We ran r2SCAN on AuPd$_{3}$Ni$_{2}$ (Pmma, no. 51) and found that its shear elastic modulus is 57 GPa and its Young modulus is 155 GPa.
We ran r2SCAN on MoNbZr$_{2}$N$_{4}$ (Pmn2$_{1}$, no. 31) and found that its shear elastic modulus is 179 GPa and its Young modulus is 445 GPa.